Computed values

Q: What does r2SCAN give for NiAs-type PtSn (P63/mmc)?
A: The TCR at 300 K is 0.35 % per K, the electrical resistivity at 77 K is 1.6 μΩ·cm, the lowest 8 nm nanowire resistivity among the three axes at 300 K is 16 μΩ·cm, the current-weighted electron mean free path at 300 K is 14 nm, the Drude relaxation time at 300 K is 12 fs and the κ_e (Wiedemann–Franz, 300 K) is 96 W/(m K).

Task: estimate the r2SCAN result for Ca3BiO3Cl3 (Pnma).
Answer: rms atomic displacement of calcium per Cartesian direction at 298 K 0.123 Å, rms atomic displacement of bismuth per Cartesian direction at 298 K 0.095 Å, rms atomic displacement of oxygen per Cartesian direction at 298 K 0.109 Å and rms atomic displacement of chlorine per Cartesian direction at 298 K 0.145 Å